DFT results

W2SSe3 (space group P3m1); GFN1-xTB (tight binding); stiffness matrix element C33 77.68 GPa; stiffness matrix element C44 16.83 GPa; Poisson's ratio from the Hill-averaged bulk and shear moduli 0.214
cesium potassium palladium silicide (CsKPdSi2) (space group P3m1), fixed CsRbPdSi2 cell; GGA-PBEsol; stiffness matrix element C33 159.9 GPa; stiffness matrix element C44 1.28 GPa; Poisson's ratio from the Hill-averaged bulk and shear moduli 0.303
zirconium tantalum niobium antimonide (ZrTaNbSb) (space group I4/mmm); GGA-PBEsol; stiffness matrix element C33 287.2 GPa; stiffness matrix element C44 58.22 GPa; Poisson's ratio from the Hill-averaged bulk and shear moduli 0.312; polycrystalline longitudinal elastic wave velocity v_l 4.849 km s⁻¹; transverse elastic wave velocity in the polycrystal 2.532 km s⁻¹; Debye temperature from elastic constants 314.3 K
Li3PS4 (space group I-42m); GGA-PBEsol; stiffness matrix element C33 39.67 GPa; stiffness matrix element C44 19.28 GPa; Poisson's ratio from the Hill-averaged bulk and shear moduli 0.340; polycrystalline longitudinal elastic wave velocity v_l 5.139 km s⁻¹; transverse elastic wave velocity in the polycrystal 2.533 km s⁻¹; Debye temperature from elastic constants 316.6 K
SrPtSn3 (space group I4mm); GGA-PBEsol; stiffness matrix element C33 90.29 GPa; stiffness matrix element C44 13.38 GPa; Poisson's ratio from the Hill-averaged bulk and shear moduli 0.383; polycrystalline longitudinal elastic wave velocity v_l 3.316 km s⁻¹; transverse elastic wave velocity in the polycrystal 1.445 km s⁻¹; Debye temperature from elastic constants 162.3 K
α-Ta2C (space group P-3m1); r²SCAN; stiffness matrix element C33 531.2 GPa; stiffness matrix element C44 137.2 GPa; Poisson's ratio from the Hill-averaged bulk and shear moduli 0.267; polycrystalline longitudinal elastic wave velocity v_l 5.616 km s⁻¹; transverse elastic wave velocity in the polycrystal 3.167 km s⁻¹; Debye temperature from elastic constants 436.8 K
Nb3Mn5Co3Al (space group P3m1); GGA-PBEsol; stiffness matrix element C33 399.2 GPa; stiffness matrix element C44 84.77 GPa; Poisson's ratio from the Hill-averaged bulk and shear moduli 0.328; polycrystalline longitudinal elastic wave velocity v_l 6.735 km s⁻¹; transverse elastic wave velocity in the polycrystal 3.406 km s⁻¹; Debye temperature from elastic constants 493.0 K
Al2SbBi (space group P-4m2), fixed Ga2SbBi cell; r²SCAN; stiffness matrix element C33 80.35 GPa; stiffness matrix element C44 37.88 GPa; Poisson's ratio from the Hill-averaged bulk and shear moduli 0.266; polycrystalline longitudinal elastic wave velocity v_l 4.201 km s⁻¹; transverse elastic wave velocity in the polycrystal 2.372 km s⁻¹; Debye temperature from elastic constants 251.7 K
Cu2CoAl4 (space group P4/mmm); GGA-PBEsol; stiffness matrix element C33 205.9 GPa; stiffness matrix element C44 89.95 GPa; Poisson's ratio from the Hill-averaged bulk and shear moduli 0.276; polycrystalline longitudinal elastic wave velocity v_l 6.591 km s⁻¹; transverse elastic wave velocity in the polycrystal 3.664 km s⁻¹; Debye temperature from elastic constants 509.8 K
tantalum cobalt silicide (Ta5CoSi2) (space group P-4m2); r²SCAN; stiffness matrix element C33 454.1 GPa; stiffness matrix element C44 49.40 GPa; Poisson's ratio from the Hill-averaged bulk and shear moduli 0.322; polycrystalline longitudinal elastic wave velocity v_l 4.912 km s⁻¹; transverse elastic wave velocity in the polycrystal 2.516 km s⁻¹; Debye temperature from elastic constants 335.8 K
SiGeO4 (space group I-4); GGA-PBEsol; stiffness matrix element C33 61.87 GPa; stiffness matrix element C44 20.86 GPa; polycrystalline longitudinal elastic wave velocity v_l 4.362 km s⁻¹; transverse elastic wave velocity in the polycrystal 2.736 km s⁻¹; Debye temperature from elastic constants 360.8 K
CdInPS (space group R3m); GGA-PBEsol; stiffness matrix element C33 110.4 GPa; stiffness matrix element C44 21.27 GPa; Poisson's ratio from the Hill-averaged bulk and shear moduli 0.326; polycrystalline longitudinal elastic wave velocity v_l 4.497 km s⁻¹; transverse elastic wave velocity in the polycrystal 2.283 km s⁻¹; Debye temperature from elastic constants 260.1 K
I-Cu2WS4 (space group I-42m); rev-vdW-DF2; stiffness matrix element C33 26.32 GPa; stiffness matrix element C44 12.12 GPa; Poisson's ratio from the Hill-averaged bulk and shear moduli 0.223
tungsten germanide (WGe2) (space group P6_222); GGA-PBEsol; stiffness matrix element C33 374.0 GPa; stiffness matrix element C44 101.0 GPa; Poisson's ratio from the Hill-averaged bulk and shear moduli 0.264; polycrystalline longitudinal elastic wave velocity v_l 5.208 km s⁻¹; transverse elastic wave velocity in the polycrystal 2.948 km s⁻¹; Debye temperature from elastic constants 396.3 K
Ta-Os compound Ta5Os (space group P4/mmm); r²SCAN; stiffness matrix element C33 310.6 GPa; stiffness matrix element C44 100.6 GPa; Poisson's ratio from the Hill-averaged bulk and shear moduli 0.334; polycrystalline longitudinal elastic wave velocity v_l 4.476 km s⁻¹; transverse elastic wave velocity in the polycrystal 2.237 km s⁻¹; Debye temperature from elastic constants 288.9 K
scandium palladium germanide (ScPd6Ge2) (space group P-62m), fixed ScPd6Sn2 cell; GGA-PBEsol; stiffness matrix element C33 112.7 GPa; stiffness matrix element C44 34.86 GPa; Poisson's ratio from the Hill-averaged bulk and shear moduli 0.384
Zr-Co-Al compound ZrCo3Al2 (space group P4/mmm); r²SCAN; stiffness matrix element C33 307.9 GPa; stiffness matrix element C44 88.23 GPa; Poisson's ratio from the Hill-averaged bulk and shear moduli 0.274; polycrystalline longitudinal elastic wave velocity v_l 6.642 km s⁻¹; transverse elastic wave velocity in the polycrystal 3.705 km s⁻¹; Debye temperature from elastic constants 525.6 K
YScCTe (space group P6_3mc); GGA-PBEsol; stiffness matrix element C33 182.3 GPa; stiffness matrix element C44 72.87 GPa; Poisson's ratio from the Hill-averaged bulk and shear moduli 0.255; polycrystalline longitudinal elastic wave velocity v_l 5.537 km s⁻¹; transverse elastic wave velocity in the polycrystal 3.175 km s⁻¹; Debye temperature from elastic constants 389.6 K
Nb-Pt-Ga compound NbPt6Ga (space group P4/mmm); GGA-PBEsol; stiffness matrix element C33 352.5 GPa; stiffness matrix element C44 110.3 GPa; Poisson's ratio from the Hill-averaged bulk and shear moduli 0.336; polycrystalline longitudinal elastic wave velocity v_l 4.598 km s⁻¹; transverse elastic wave velocity in the polycrystal 2.287 km s⁻¹; Debye temperature from elastic constants 309.2 K
tin mercury sulfide (Sn2HgS3) (space group I4/mmm); r2SCAN+rVV10; stiffness matrix element C33 98.20 GPa; stiffness matrix element C44 7.49 GPa; Poisson's ratio from the Hill-averaged bulk and shear moduli 0.373; polycrystalline longitudinal elastic wave velocity v_l 3.708 km s⁻¹; transverse elastic wave velocity in the polycrystal 1.668 km s⁻¹; Debye temperature from elastic constants 197.5 K
La2Ru3CoPb4 (space group P-4m2); GGA-PBEsol; stiffness matrix element C33 145.3 GPa; stiffness matrix element C44 17.59 GPa; Poisson's ratio from the Hill-averaged bulk and shear moduli 0.394; polycrystalline longitudinal elastic wave velocity v_l 3.392 km s⁻¹; transverse elastic wave velocity in the polycrystal 1.418 km s⁻¹; Debye temperature from elastic constants 168.7 K
Nb-Ta-Mo compound Nb3Ta2Mo2 (space group R-3m), fixed Nb3Ru2Mo2 cell; GGA-PBEsol; stiffness matrix element C33 376.1 GPa; stiffness matrix element C44 102.5 GPa; Poisson's ratio from the Hill-averaged bulk and shear moduli 0.373; polycrystalline longitudinal elastic wave velocity v_l 5.569 km s⁻¹; transverse elastic wave velocity in the polycrystal 2.502 km s⁻¹; Debye temperature from elastic constants 336.4 K
rubidium gold carbide (RbAuC2) (space group P4/mmm); r²SCAN; stiffness matrix element C33 385.5 GPa; stiffness matrix element C44 1.02 GPa; Poisson's ratio from the Hill-averaged bulk and shear moduli 0.297
HfRuBr6 (space group P-31m); r2SCAN+rVV10; stiffness matrix element C33 68.63 GPa; stiffness matrix element C44 6.63 GPa; Poisson's ratio from the Hill-averaged bulk and shear moduli 0.248
Ge5MoRh4 (space group P4/mmm); GGA-PBEsol; stiffness matrix element C33 329.5 GPa; stiffness matrix element C44 23.45 GPa; Poisson's ratio from the Hill-averaged bulk and shear moduli 0.429
HfTaSe3Te (space group P3m1); rVV10; stiffness matrix element C33 47.93 GPa; stiffness matrix element C44 13.23 GPa; Poisson's ratio from the Hill-averaged bulk and shear moduli 0.236
cobalt indium tin antimonide (Co2In2SnSb) (space group R3m); r²SCAN; stiffness matrix element C33 148.3 GPa; stiffness matrix element C44 48.20 GPa; Poisson's ratio from the Hill-averaged bulk and shear moduli 0.328; polycrystalline longitudinal elastic wave velocity v_l 4.255 km s⁻¹; transverse elastic wave velocity in the polycrystal 2.155 km s⁻¹; Debye temperature from elastic constants 268.0 K
Ir-Ag-Ni-Al compound IrAgNi2Al4 (space group I4mm); GGA-PBEsol; stiffness matrix element C33 197.7 GPa; stiffness matrix element C44 99.30 GPa; Poisson's ratio from the Hill-averaged bulk and shear moduli 0.350; polycrystalline longitudinal elastic wave velocity v_l 5.395 km s⁻¹; transverse elastic wave velocity in the polycrystal 2.593 km s⁻¹; Debye temperature from elastic constants 366.7 K
Hf4Ru5In (space group P4/mmm); r²SCAN; stiffness matrix element C33 365.0 GPa; stiffness matrix element C44 86.45 GPa; Poisson's ratio from the Hill-averaged bulk and shear moduli 0.281; polycrystalline longitudinal elastic wave velocity v_l 5.089 km s⁻¹; transverse elastic wave velocity in the polycrystal 2.807 km s⁻¹; Debye temperature from elastic constants 363.8 K
Ag2BrI (space group P4/mmm), fixed Na2BrI cell; LDA; stiffness matrix element C33 25.68 GPa; stiffness matrix element C44 11.00 GPa; Poisson's ratio from the Hill-averaged bulk and shear moduli 0.400; polycrystalline longitudinal elastic wave velocity v_l 2.183 km s⁻¹; transverse elastic wave velocity in the polycrystal 0.890 km s⁻¹; Debye temperature from elastic constants 99.05 K
La2CoPtC (space group P4/mmm), on the lattice of La2CoAuC; r²SCAN; stiffness matrix element C33 278.9 GPa; stiffness matrix element C44 13.63 GPa; max. atomic spin moment m_s 0.000 Bohr magnetons; Poisson's ratio from the Hill-averaged bulk and shear moduli 0.338; polycrystalline longitudinal elastic wave velocity v_l 4.039 km s⁻¹; transverse elastic wave velocity in the polycrystal 1.997 km s⁻¹
KB2AsO6 (space group R-3), on the lattice of KB2SbO6; HSE06; stiffness matrix element C33 39.15 GPa; stiffness matrix element C44 15.83 GPa; Poisson's ratio from the Hill-averaged bulk and shear moduli 0.164